First-principles data

* gas-phase protolysis MoO2Cl2 + HN(CH3)2 → MoO2(N(CH3)2)Cl + HCl: ωB97X-D3(BJ) Mo–Cl bond distance (reacting bond, first reactant) 2.24 Å, MBO of the reacting Mo–Cl bond in reactant 1 1.00, net charge on the Mo atom in reactant 1 by Hirshfeld partitioning 0.89 e, H–N bond length (reacting bond, second reactant) 1.01 Å, second-reactant Mayer bond order for the H–N bond that undergoes reaction 0.98
* insertion MoCl5(g) + SiCl2(g) → Mo(SiCl3)Cl4(g): ωB97X-D3(BJ) molybdenum–chlorine distance across the broken bond in the product 4.01 Å, Mayer bond order of the broken Mo-Cl bond in the product 0.03, r(Mo–Si) for the bond formed in the product 2.50 Å, MBO(Mo–Si) for the new bond in the product 0.90, r(Si–Cl) for the bond formed in the product 2.02 Å, MBO(Si–Cl) for the new bond in the product 1.27
* prereactive complex (MoOCl4 + Si(OCH3)(OSiH3)3 → MoO(OSi(OSiH3)3)Cl3 + CH3Cl, gas phase), singlet; second reactant: a molecular model of a methoxy group; surface modeled: silica: ωB97X-D3(BJ) r_Mo–Cl (bond cleaved in the reaction) 2.28 Å, Mayer bond order (MBO) of the Mo–Cl bond cleaved during the reaction 1.09, r_C–O (bond cleaved in the reaction) 1.45 Å, Mayer bond order (MBO) of the C–O bond cleaved during the reaction 0.83, distance between the Mo and O atoms that become bonded in the reaction 2.48 Å, Mayer bond order of the new Mo–O bond made by the reaction 0.16
* the gas-phase reaction MoCl5 + SiF(OSiH3)3 → MoCl4F + SiCl(OSiH3)3, second reactant: a molecular model of a fluoride; surface modeled: silica: ωB97X-D3(BJ) Mo–Cl bond distance (reacting bond, first reactant) 2.28 Å, MBO of the reacting Mo–Cl bond in reactant 1 1.13, net charge on the Mo atom in reactant 1 by Hirshfeld partitioning 0.65 e, Si–F bond length (reacting bond, second reactant) 1.58 Å, second-reactant Mayer bond order for the Si–F bond that undergoes reaction 1.22, Hirshfeld charge of the reacting Si atom in the second reactant 0.63 e
* gaseous MoClI⁻, sextet, anion of: chloroiodomolybdenum: ωB97X-D3(BJ) distance between the molybdenum and chlorine atoms 2.424 Å, distance between the molybdenum and iodine atoms 2.728 Å, chlorine–molybdenum–iodine angle 180 °
* the reactant complex of the gas-phase reaction MoCl5 + Si(OH)(CH3)(OSiH3)2 → Mo(OSi(CH3)(OSiH3)2)Cl4 + HCl, doublet; second reactant: a molecular model of a silanol beside a methyl; surface modeled: a low-k organosilicate: ωB97X-D3(BJ) r_Mo–Cl (bond cleaved in the reaction) 2.31 Å, Mayer bond order (MBO) of the Mo–Cl bond cleaved during the reaction 1.09, r_H–O (bond cleaved in the reaction) 0.97 Å, Mayer bond order (MBO) of the H–O bond cleaved during the reaction 0.89, distance between the Mo and O atoms that become bonded in the reaction 2.22 Å, Mayer bond order of the new Mo–O bond made by the reaction 0.29
* gaseous MoO2Cl: PBE0-D3(BJ) Mo-Cl coordination bond length, from central Mo to ligand Cl 2.259 Å, Mo-O coordination bond length, from central Mo to ligand O 1.671 Å, IAO partial charge of the central Mo atom 1.42 e, q(Mo) from Bader analysis, central atom 2.16 e
* gaseous MoCl⁺, quintet, cation of: molybdenum monochloride: ωB97X-D3(BJ) distance between the molybdenum and chlorine atoms 2.210 Å
* gas-phase ligand exchange via proton transfer MoCl5 + (CH3)3CNH2 → Mo((CH3)3CNH)Cl4 + HCl: ωB97X-D3(BJ) Mo–Cl bond distance (reacting bond, first reactant) 2.28 Å, MBO of the reacting Mo–Cl bond in reactant 1 1.13, net charge on the Mo atom in reactant 1 by Hirshfeld partitioning 0.65 e, H–N bond length (reacting bond, second reactant) 1.02 Å, second-reactant Mayer bond order for the H–N bond that undergoes reaction 0.99
* the gas-phase ligand exchange MoO2Cl2 + SiH2Cl2 → MoH(O)2Cl + SiHCl3: ωB97X-D3(BJ) Mo–Cl bond distance (reacting bond, first reactant) 2.24 Å, MBO of the reacting Mo–Cl bond in reactant 1 1.00, net charge on the Mo atom in reactant 1 by Hirshfeld partitioning 0.89 e, Si–H bond length (reacting bond, second reactant) 1.47 Å, second-reactant Mayer bond order for the Si–H bond that undergoes reaction 0.94, silicon partial charge in reactant 2 (Hirshfeld scheme) 0.35 e
* the gas-phase ligand exchange Mo(CH2CHCH2)Cp(CO)2 + AlCl3 → MoCpCl(CO)2 + Al(CH2CHCH2)Cl2: ωB97X-D3(BJ) newly formed Mo–Cl bond distance in product 1 2.31 Å, first-product Mayer bond order for the newly created Mo–Cl bond 0.99, Hirshfeld charge q(Mo) in the first product 0.41 e, Al–C internuclear separation for the new bond in the second-listed product 1.94 Å, MBO of the newly formed Al–C bond in product 2 1.52, Hirshfeld (stockholder) charge on the second product's Al atom 0.48 e
* the transition state of the gas-phase abstraction MoO2Cl2 + CH3 → MoO2Cl + CH3Cl, doublet path: ωB97X-D3(BJ) Mo-Cl distance (breaking bond) 2.25 Å, breaking-bond Mo-Cl MBO 0.91, distance between the C and Cl atoms of the bond being made 2.26 Å, BO_Mayer(C–Cl) of the forming bond 0.38
* the reactant complex of the gas-phase protolysis MoCl5 + H2O2 → Mo(OOH)Cl4 + HCl, doublet: ωB97X-D3(BJ) r_Mo–Cl (bond cleaved in the reaction) 2.32 Å, Mayer bond order (MBO) of the Mo–Cl bond cleaved during the reaction 1.01, r_H–O (bond cleaved in the reaction) 0.98 Å, Mayer bond order (MBO) of the H–O bond cleaved during the reaction 0.93, distance between the Mo and O atoms that become bonded in the reaction 2.36 Å, Mayer bond order of the new Mo–O bond made by the reaction 0.36
* gaseous MoCl2(NMe2), name: dichloro(dimethylamido)molybdenum: ωB97X-D3(BJ) distance from central Mo to ligand Cl 2.288 Å, distance between the molybdenum and nitrogen atoms 1.877 Å, ∠Cl–Mo–Cl 129 °, Cl-Mo-N bond angle (min.) 115 °, max. bond angle Cl-Mo-N 116 °
* gaseous MoClBr2⁺, triplet, cation of: dibromochloromolybdenum: ωB97X-D3(BJ) distance between the molybdenum and chlorine atoms 2.151 Å, shortest distance from the central molybdenum atom to a ligand bromine atom 2.289 Å, longest center-to-ligand Mo–Br distance 2.305 Å, ∠Br–Mo–Br 113 °, Br-Mo-Cl bond angle (min.) 118 °, max. bond angle Br-Mo-Cl 129 °
* homogeneous gas reaction in which MoOF4 and SiH2Cl2 swap ligands to yield MoOClF3 and SiH2ClF: ωB97X-D3(BJ) newly formed Mo–Cl bond distance in product 1 2.26 Å, first-product Mayer bond order for the newly created Mo–Cl bond 1.08, Hirshfeld charge q(Mo) in the first product 1.05 e, Si–F internuclear separation for the new bond in the second-listed product 1.59 Å, MBO of the newly formed Si–F bond in product 2 1.11, Hirshfeld (stockholder) charge on the second product's Si atom 0.44 e
* reactant-side complex on the gas-phase pathway from MoCl5 + B(OH)(OSiH3)2 to Mo(OB(OSiH3)2)Cl4 + HCl, doublet; second reactant: a molecular model of boron's hydroxyl; surface modeled: silica: ωB97X-D3(BJ) r_Mo–Cl (bond cleaved in the reaction) 2.27 Å, Mayer bond order (MBO) of the Mo–Cl bond cleaved during the reaction 1.16, r_H–O (bond cleaved in the reaction) 0.97 Å, Mayer bond order (MBO) of the H–O bond cleaved during the reaction 0.87, distance between the Mo and O atoms that become bonded in the reaction 2.27 Å, Mayer bond order of the new Mo–O bond made by the reaction 0.20
* the gas-phase protolysis MoCl4 + HN(CH3)2 → Mo(N(CH3)2)Cl3 + HCl: ωB97X-D3(BJ) Mo–Cl bond distance (reacting bond, first reactant) 2.22 Å, MBO of the reacting Mo–Cl bond in reactant 1 1.12, net charge on the Mo atom in reactant 1 by Hirshfeld partitioning 0.61 e, H–N bond length (reacting bond, second reactant) 1.01 Å, second-reactant Mayer bond order for the H–N bond that undergoes reaction 0.98
* gaseous MoCl2(CO)2⁻, doublet, anion of: dicarbonyldichloromolybdenum: ωB97X-D3(BJ) distance from central Mo to ligand Cl 2.378 Å, distance from central Mo to ligand C 1.888 Å, ∠C–Mo–C 75 °, carbon–molybdenum–chlorine angle 108 °, ∠Cl–Mo–Cl 135 °
* exit-channel complex of the gas-phase MoOCl3 + AlI3 → MoOCl2I + AlClI2 ligand exchange, calculated as a doublet: ωB97X-D3(BJ) r_Mo–Cl (bond cleaved in the reaction) 4.34 Å, Mayer bond order (MBO) of the Mo–Cl bond cleaved during the reaction 0.00, r_Al–I (bond cleaved in the reaction) 5.58 Å, Mayer bond order (MBO) of the Al–I bond cleaved during the reaction 0.00, distance between the Mo and I atoms that become bonded in the reaction 2.60 Å, Mayer bond order of the new Mo–I bond made by the reaction 1.17
* reaction MoOCl4(g) + SiH4(g) → MoO(SiH3)Cl3(g) + HCl(g): ωB97X-D3(BJ) Mo–Cl bond distance (reacting bond, first reactant) 2.27 Å, MBO of the reacting Mo–Cl bond in reactant 1 1.09, net charge on the Mo atom in reactant 1 by Hirshfeld partitioning 0.82 e, H–Si bond length (reacting bond, second reactant) 1.48 Å, second-reactant Mayer bond order for the H–Si bond that undergoes reaction 0.96
* transition state for the gas-phase ligand-exchange reaction MoCl4 + Si2H6 → MoHCl3 + SiH3SiH2Cl, via the spin-triplet route: ωB97X-D3(BJ) Mo-Cl distance (breaking bond) 2.46 Å, breaking-bond Mo-Cl MBO 0.66, Si-H distance (breaking bond) 1.71 Å, breaking-bond Si-H MBO 0.36, distance between the Mo and H atoms of the bond being made 1.72 Å, BO_Mayer(Mo–H) of the forming bond 0.57
* gas-phase reaction MoCl5 + Si(OSiH3)3 → MoCl4 + SiCl(OSiH3)3, second reactant: a molecular model of an E′ centre, which is a threefold Si with an unpaired electron; surface modeled: silica: ωB97X-D3(BJ) Mo–Cl bond distance (reacting bond, first reactant) 2.28 Å, MBO of the reacting Mo–Cl bond in reactant 1 1.13, net charge on the Mo atom in reactant 1 by Hirshfeld partitioning 0.65 e
* pre-reaction complex of the gas-phase ligand exchange MoOCl4 + AlH3 → MoH(O)Cl3 + AlH2Cl, spin singlet: ωB97X-D3(BJ) r_Mo–Cl (bond cleaved in the reaction) 2.27 Å, Mayer bond order (MBO) of the Mo–Cl bond cleaved during the reaction 1.18, r_Al–H (bond cleaved in the reaction) 1.77 Å, Mayer bond order (MBO) of the Al–H bond cleaved during the reaction 0.37, distance between the Mo and H atoms that become bonded in the reaction 1.83 Å, Mayer bond order of the new Mo–H bond made by the reaction 0.54